{"formula": "NiCu₂Al₃(10-10) surface", "sg": "P-3m1", "case": "d_slab = 10.7 Å", "xc": "revPBE", "calculated E_gap [eV]": 0.0}
{"formula": "Cu2InGaO4", "sg": "P-3m1", "case": "Hg substituting for Ga, 1 in 4", "xc": "GGA-PBE", "unit cell dimension a [Å]": 3.267, "length of lattice vector c [Å]": 11.63, "average of the 6 shortest interatomic distances from the doping site [Å]": 2.337, "per-atom volume change ΔV/V0 [%]": 4.517}